CrPt5 in P4/mmm, No. 123 / TM / density of states N(E) averaged over approximately EF ± 0.2 eV 1.203 states/eV per atom / spin polarisation in the vicinity of the Fermi level 8.63 % / maximum local spin moment 0.964 μ_B
V2CrMn in P4/mmm, No. 123 / PET-OMat-S (machine-learned potential) / elastic stiffness c44 64.16 GPa / Hill-averaged Poisson ratio 0.327 / longitudinal sound velocity vl (polycrystalline) 6.852 km/s / transverse acoustic velocity vT in polycrystalline form 3.478 km/s / θD from the mean sound velocity 505.6 K
CS2 in Pbcn, No. 60, 2 GPa / EV93 / theoretical direct band gap 2.815 eV
CS14 in R-3m, No. 166, 0.5 GPa / HSE06+D3 / cell length a 10.82 Å / c lattice constant 11.55 Å / density 1.961 g/cc / mean NN distance 1.937 Å / d_min(C–first shell) 1.542 Å / longest center-to-vertex distance in the C coordination polyhedron 1.542 Å; vs measured: CS14 (rhombohedral, R-3m) at ambient pressure: a = 10.668, c = 11.551 Å (single crystal, X-ray diffraction)